| Crystal | Symmetry | System | Method | Remark | Result |
|---|---|---|---|---|---|
| RuInO4 | P2/c | (010) surface, 11.4 Å film | PBEsol | not the ground state | spin polarization near EF 19.22 % |
| tetragonal Ir4VLa2Si3 | P-4m2, #115 | neutral interstitial Ir (Ir_i), periodic cell with 30 atoms | r2SCAN+D3(BJ) | doubtful: the cells may be in different spin or electronic states, so their differences needn't come from the stated change | spin polarization near EF -1.15 %; M_tot per cell 1.441 μ_B |
| tetragonal CoFe7 | I4/mmm, #139 | (100) surface, slab thickness = 9.9 Å | MS0 | doubtful | spin polarization near EF -42.57 % |
| tetragonal Cu3Au12Mn | P4/mmm, #123 | - | r2SCAN | - | spin polarization near EF -6.24 %; largest single-site spin moment (m_max) 4.472 μ_B |